DFT results

MoMn2Ga(110) surface (space group P4/mmm), 4.2 Å slab
functional: GGA-PBEsol
remark: doubtful
workfunction: 4.8 eV

Au2In, (101)-oriented film, approx. thickness 9 Å, Bi instead of the outermost In
functional: MS-PBEl
workfunction: 3.9 eV

Ti2V2CN3 (space group R-3m), (11-20) surface, 4.4 Å film
functional: HSE
workfunction: 3.7 eV

YScCu2(110) surface (space group P4/mmm), 7.0 Å slab
functional: r²SCAN
workfunction: 3.3 eV